r²SCAN ΔSCF on r²SCAN+rVV10 geometries run on wurtzite ZnO(10-10) face after fluorination to 11.9 F atoms per nm², Cl atom (bonded to 2 Zn of the surface) of reacted SiCl4 (split into Cl3Si (on O) and Cl (on Zn)), coverage 0.75 per nm² (remark: its lab check passed, but had no case like this; the surface is metastable, as it has a lower form; other products may be lower) finished: Cl 2p3/2 core ionization energy (relative to the vacuum level of the surface with no adsorbate, calibrated using one experimental peak) = 205.61 eV
PBEsol ΔSCF on r²SCAN+rVV10 geometries run on Co(0001) (clean surface), Cl atom (bonded to 3 Co of the surface; one of 2 alike) of the adsorbed product of the step TiCl3* → TiCl2* + Cl* (earlier: TiCl4 dissociates at its bond to Cl), coverage 1.19 per nm² (remark: its lab check passed, but had no case like this; the product may have lower forms) finished: BE(Cl 2p3/2) relative to the Fermi edge with single-line experimental calibration = 198.68 eV
PBEsol ΔSCF on r²SCAN+rVV10 geometries run on W(110) (clean surface), Cl atom (in BCl2; bonded to B, and to W of the surface) of the adsorbed product of the step BCl3 → BCl2* + Cl*, coverage 0.88 per nm² (remark: its lab check passed, but had no case like this; the product may have lower forms) finished: BE(Cl 2p3/2) relative to the Fermi edge with single-line experimental calibration = 199.26 eV
HSE06 ΔSCF on r²SCAN+rVV10 geometries run on bare GaAs(110), Cl atom (bonded to Cl, and to Ga of the surface) of intact adsorbed Cl2, coverage 0.74 per nm² (remark: its lab check passed, but had no case like this; at best metastable, as a reacted form is lower; less sure, as electrons probably drifted into a level that the hole pulls down) finished: Cl 2p3/2 core ionization energy (relative to the vacuum level of the surface with no adsorbate, calibrated using one experimental peak) = 204.02 eV
PBEsol ΔSCF on r²SCAN+rVV10 geometries run on bare CoSi2(111) slab whose topmost trilayer is Si–Co–Si, Cl atom (in Cl2MoO; bonded to Mo) of reacted MoOCl4 (split into Cl2MoO (on Co and Si), Cl (on Si) and Cl (on Co and Si)), coverage 0.91 per nm² (remark: its lab check passed, but had no case like this; other products may be lower) finished: BE(Cl 2p3/2) relative to the Fermi edge with single-line experimental calibration = 197.89 eV
r²SCAN ΔSCF on r²SCAN+rVV10 geometries run on Cu(111) (clean surface), Cl atom (bonded to C; one of 2 alike) of intact adsorbed CCl4, coverage 1.14 per nm² (remark: its lab check passed, but had no case like this; at best metastable, as a reacted form is lower; a charge-transfer final state, so the main line may lie higher) finished: BE(Cl 2p3/2) relative to the Fermi edge with single-line experimental calibration = 200.05 eV
r²SCAN ΔSCF on r²SCAN+rVV10 geometries run on pristine TiN(100), Cl atom (in ClGa; bonded to Ga, and to Ti of the surface) of reacted GaCl3 (split into ClGa (on Ti) and 2 × Cl (on Ti)), coverage 0.86 per nm² (remark: its lab check passed, but had no case like this; other products may be lower) finished: BE(Cl 2p3/2) relative to the Fermi edge with single-line experimental calibration = 198.64 eV
HSE06 ΔSCF on r²SCAN+rVV10 geometries run on OH-terminated bixbyite Y2O3(111) with a bridging OH density of 3.1 nm⁻², Cl atom (in Cl3Hf; bonded to Hf, and to Y of the surface; one of 2 alike) of reacted HfCl4 (split into Cl3Hf (on O and Y) and Cl (on Y)), coverage 0.52 per nm² (remark: its lab check passed, but had no case like this; other products may be lower) finished: Cl 2p3/2 core ionization energy (relative to the vacuum level of the surface with no adsorbate, calibrated using one experimental peak) = 202.14 eV
r²SCAN ΔSCF on r²SCAN+rVV10 geometries run on bare monoclinic ZrO2(-111), Cl atom (bonded to 2 Zr of the surface) of reacted GeCl4 (split into Cl3Ge (on O and Zr) and Cl (on Zr)), coverage 0.75 per nm² (remark: its lab check passed, but had no case like this; other products may be lower) finished: Cl 2p3/2 core ionization energy (relative to the vacuum level of the surface with no adsorbate, calibrated using one experimental peak) = 203.29 eV
PBEsol ΔSCF on r²SCAN+rVV10 geometries run on Ge(100)-p(2×2) (clean, buckled dimers), Cl atom (bonded to Ge of the surface) of reacted PCl3 (split into Cl2P (on Ge) and Cl (on Ge)), coverage 0.78 per nm² (remark: its lab check passed, but had no case like this; other products may be lower) finished: Cl 2p3/2 core ionization energy (relative to the vacuum level of the surface with no adsorbate, calibrated using one experimental peak) = 203.08 eV
PBEsol ΔSCF on r²SCAN+rVV10 geometries run on bare Mo(110), Cl atom (bonded to 3 Mo of the surface) of reacted WOCl4 (split into Cl3OW (on Mo) and Cl (on Mo)), coverage 0.89 per nm² (remark: its lab check passed, but had no case like this; other products may be lower) finished: BE(Cl 2p3/2) relative to the Fermi edge with single-line experimental calibration = 199.44 eV
PBEsol ΔSCF on r²SCAN+rVV10 geometries run on hydroxylated monoclinic HfO2(-111) surface (2.3 terminal OH/nm², 2.3 bridging OH/nm²), Cl atom (in Cl4W; bonded to W, and to Hf of the surface; Cl-W 2.44 Å, Cl-surface Hf 2.73 Å; one of 2 alike) of the adsorbed product of the step O-H* + WCl5 → O-WCl4* + HCl, coverage 0.76 per nm² (remark: its lab check passed, but had no case like this; the product may have lower forms) finished: Cl 2p3/2 core ionization energy (relative to the vacuum level of the surface with no adsorbate, calibrated using one experimental peak) = 203.96 eV
RPBE ΔSCF on r²SCAN+rVV10 geometries run on clean (100) facet of the cubic polymorph of TaN (distorted structure), Cl atom (in Cl2Ge; bonded to Ge, and to Ta of the surface; one of 2 alike) of reacted GeCl4 (split into Cl2Ge (on Ta) and 2 × Cl (on Ta)), coverage 0.65 per nm² (remark: its lab check passed, but had no case like this; the thin slab distorts; the surface is metastable, as it has a lower form; the slab is probably too thin, so it may be 0.4 eV off; other products may be lower) finished: BE(Cl 2p3/2) relative to the Fermi edge with single-line experimental calibration = 198.92 eV
PBEsol ΔSCF on r²SCAN+rVV10 geometries run on Ru(0001), with a full layer of H in fcc hollows, Cl atom (bonded to P; one of 3 alike) of intact adsorbed PCl3, coverage 0.99 per nm² (remark: its lab check passed, but had no case like this) finished: BE(Cl 2p3/2) relative to the Fermi edge with single-line experimental calibration = 199.32 eV
r²SCAN ΔSCF on r²SCAN+rVV10 geometries run on F/Si(111) (1 ML, one F on each top Si), Cl atom (in Cl3Zr; bonded to Zr; one of 3 alike) of reacted ZrCl4 (split into Cl3FZr (with F from the slab, on F) and Cl (on Si)), coverage 0.87 per nm² (remark: its lab check passed, but had no case like this; an idealized termination; other products may be lower) finished: Cl 2p3/2 core ionization energy (relative to the vacuum level of the surface with no adsorbate, calibrated using one experimental peak) = 205.04 eV
r²SCAN ΔSCF on r²SCAN+rVV10 geometries run on pristine (101) facet of anatase TiO2, Cl atom (bonded to Si, and to Ti of the surface; one of 2 alike) of intact adsorbed SiH2Cl2, coverage 0.86 per nm² (remark: its lab check passed, but had no case like this; at best metastable, as a reacted form is lower) finished: Cl 2p3/2 core ionization energy (relative to the vacuum level of the surface with no adsorbate, calibrated using one experimental peak) = 206.03 eV